Calculated properties

Crystal & Case & Theory & Remark & Thermodynamic threshold (T = 0 K) [eV] \\
\hline
dissociative ionization of gas-phase CF$_{3}$CH$_{2}$OH by electron impact to give CF$_{3}$CHOH⁺ + H + 2e⁻ & parent molecule: 2,2,2-trifluoroethanol & ωB97M-V//ωB97X-D3(BJ) & - & 12.20 \\
the gas-phase dissociative electron attachment e⁻ + P(O)H2 → PH2 + O⁻ & - & ωB97M-V//ωB97X-D3(BJ) & not checked against measurements & 3.15 \\
gas-phase dissociative electron attachment e⁻ + CH2tBu → CH3C(CH)(CH3)2 + H⁻ & parent molecule: neopentyl radical & PBE0-D3(BJ)//ωB97X-D3(BJ) & not checked against measurements; a ground state's spin is unsure & 3.93 \\
gas-phase dissociative electron attachment e⁻ + SnF(dmamp) → Sn(dmamp) + F⁻ & dmamp: 1-dimethylamino-2-methyl-2-propoxo & B2GP-PLYP-D3(BJ)//ωB97X-D3(BJ) & not checked against measurements & 2.12 \\